Computed values

* GeSb₂STe₃, sheet: PBEsol cell parameter a 4.099 angstrom, thickness between the outermost atoms 10.43 angstrom
* monoclinic Ga₂SrAs₂ in P2/m, Zn_Ga center (site 3 of 4), 12.5% Zn doping: PBEsol cell parameter a 9.464 angstrom, unit-cell edge length b 4.076 angstrom, cell parameter along the c axis 12.51 angstrom, average distance from the dopant site to its 4 nearest neighbors 2.469 angstrom, change in cell volume per atom -0.438 %
* orthorhombic NiCoSi₄ in Pmmn: PBE cell parameter a 3.800 angstrom, unit-cell edge length b 5.387 angstrom, cell parameter along the c axis 7.615 angstrom, ρ 4.899 g cm⁻³, average nearest-neighbor distance ⟨d_NN⟩ 2.311 angstrom, separation of the closest pair of atoms 2.297 angstrom
* rhombohedral scandium oxide (Sc₂O₃) in R3̄c, As_O center, 1 of 24 replaced: PBE cell parameter a 5.435 angstrom, cell parameter along the c axis 14.56 angstrom, average distance from the dopant site to its 4 nearest neighbors 2.500 angstrom, change in cell volume per atom 4.040 %
* monoclinic TaZrHf₂Se₈ in C2/m: PBE+D3(BJ) cell parameter a 13.70 angstrom, unit-cell edge length b 3.638 angstrom, cell parameter along the c axis 12.63 angstrom, ρ 7.501 g cm⁻³, average nearest-neighbor distance ⟨d_NN⟩ 2.635 angstrom, angle between the a and c axes of the conventional cell 117.5 deg
* orthorhombic TaAu₃S₂Te₂ in Cmm2, As_S center, -0.8% biaxial strain in the (010) plane (indexed on the ordered cell), 1 in 8: LDA cell parameter a 8.106 angstrom, unit-cell edge length b 8.753 angstrom, cell parameter along the c axis 5.881 angstrom, average distance from the dopant site to its 4 nearest neighbors 2.499 angstrom, change in cell volume per atom 0.008 %
* Al₃Ag₂, (001) film, thickness ≈ 10 Å, indices referred to the ordered cell: PBE cell parameter a 3.953 angstrom, unit-cell edge length b 8.736 angstrom, average nearest-neighbor distance ⟨d_NN⟩ 2.677 angstrom, thickness between the outermost atoms 8.266 angstrom
* 4H-silicon carbide: PBEsol cell parameter a 3.083 angstrom, cell parameter along the c axis 10.09 angstrom [experiment: a = 3.073, c = 10.053 Å (4H, 300 K, X-ray diffraction)]
* trigonal ZrHfCN in P3m1: PBEsol cell parameter a 3.188 angstrom, cell parameter along the c axis 5.481 angstrom
* hexagonal WMg₂B₆ in P6/mmm, Zn_Mg center, 1 of 8 replaced: PBEsol cell parameter a 3.008 angstrom, cell parameter along the c axis 10.49 angstrom, average distance from the dopant site to its 12 nearest neighbors 2.508 angstrom, change in cell volume per atom -0.178 %
* monoclinic Al₂In₃P₂As₃ in Cm: r2SCAN cell parameter a 13.70 angstrom, unit-cell edge length b 4.138 angstrom, cell parameter along the c axis 10.11 angstrom, ρ 4.556 g cm⁻³, average nearest-neighbor distance ⟨d_NN⟩ 2.451 angstrom, angle between the a and c axes of the conventional cell 119.3 deg
* YbH2 in Pnma, Lu substituting for Yb, 1 in 16: PBEsol cell parameter a 5.556 angstrom, unit-cell edge length b 3.491 angstrom, cell parameter along the c axis 6.548 angstrom, average distance from the dopant site to its 9 nearest neighbors 2.186 angstrom, change in cell volume per atom -1.072 %